First-principles data

Crystal  Symmetry  Theory  Result
C3H8MnN2O6  Pna2_1, #33  r²SCAN+U+rVV10  nearest-neighbour N–H distance 1.02 Å; nearest-neighbour H–C distance 1.10 Å; nearest-neighbour C–O distance 1.25 Å; nearest-neighbour Mn–O distance 2.17 Å
Cl6K2LiRh  P-3m1, #164  r²SCAN+rVV10  nearest-neighbour Rh–Cl distance 2.35 Å; nearest-neighbour Li–Cl distance 2.49 Å; nearest-neighbour K–Cl distance 3.30 Å
AgNbO8Pa2  I-4, #82  DFT-r2SCAN  nearest-neighbour Nb–O distance 1.88 Å; nearest-neighbour Pa–O distance 2.16 Å; nearest-neighbour Ag–O distance 2.37 Å
Hf2Rh3Zn  P-3m1, #164  DFT-r2SCAN  nearest-neighbour Hf–Rh distance 2.62 Å; nearest-neighbour Rh–Zn distance 2.67 Å
CaCo4Fe4O24Sr7  R3m, #160  r²SCAN+U  nearest-neighbour Co–O distance 1.89 Å; nearest-neighbour Fe–O distance 1.90 Å; nearest-neighbour Ca–O distance 2.62 Å; nearest-neighbour Sr–O distance 2.68 Å
O12PaRb2Te3  R-3m, #166  DFT-r2SCAN  nearest-neighbour Te–O distance 1.94 Å; nearest-neighbour Pa–O distance 2.17 Å; nearest-neighbour Rb–O distance 3.17 Å
Na4UMo4O16  I41/a  r²SCAN+U  nearest-neighbour Mo–O distance 1.73 Å; nearest-neighbour Na–O distance 2.34 Å; nearest-neighbour U–O distance 2.34 Å
CuFe3  Cmmm, #65  DFT-r2SCAN  first-neighbor distance r(Cu–Cu) 2.46 Å; first-neighbor distance r(Fe–Fe) 2.46 Å
AgSc(SeO4)2  R-3  DFT-r2SCAN  nearest-neighbour Se–O distance 1.62 Å; nearest-neighbour Sc–O distance 2.10 Å; nearest-neighbour Ag–O distance 2.91 Å
Ca2MgRh3  P63/mmc  DFT-r2SCAN  first-neighbor distance r(Rh–Rh) 2.66 Å; nearest-neighbour Mg–Rh distance 2.67 Å; first-neighbor distance r(Ca–Ca) 3.05 Å
BaCo2Sn8  Cccm, #66  DFT-r2SCAN  nearest-neighbour Co–Sn distance 2.55 Å; first-neighbor distance r(Sn–Sn) 2.91 Å; nearest-neighbour Ba–Sn distance 3.55 Å
FeNiScSi2  I-4m2, #119  DFT-r2SCAN  nearest-neighbour Fe–Si distance 2.25 Å; nearest-neighbour Ni–Si distance 2.25 Å; nearest-neighbour Sc–Si distance 2.96 Å
NaDySeS  R3m  DFT-r2SCAN  nearest-neighbour Dy–S distance 2.76 Å; nearest-neighbour Dy–Se distance 2.85 Å; nearest-neighbour Na–S distance 2.95 Å
InMnPt2  I4/mmm, #139  DFT-r2SCAN  nearest-neighbour Pt–In distance 2.80 Å; nearest-neighbour Pt–Mn distance 2.80 Å
V2Ru3Ir3  Pm  DFT-r2SCAN  nearest-neighbour V–Ru distance 2.63 Å; nearest-neighbour V–Ir distance 2.64 Å
Ni5Cu2Zn2  P-1  DFT-r2SCAN  first-neighbor distance r(Ni–Ni) 2.46 Å; first-neighbor distance r(Cu–Cu) 2.47 Å; first-neighbor distance r(Zn–Zn) 2.50 Å